{"compound": "3C-carborundum", "system": "point defect Te_C, charge +1, 1 unpaired electron", "method": "HSE06 (partly with r2SCAN force constants) + T-matrix", "remark": "not checked against measurements; the defect's scattering is probably a little low; a weak resonance can come from the cell's size; leaves out scattering by the defect's spin or reorientation", "resonant phonon-scattering frequency [THz]": 4.0}